Computed values

Within r2SCAN+rVV10, MgGa2SiAs4 in I-42m is found to have a G of 39 GPa and an elastic modulus of 99 GPa.

triclinic Sc6V24C25 in P1 was studied in DFT (r2SCAN), where its computed band-gap energy equals 0.00 eV.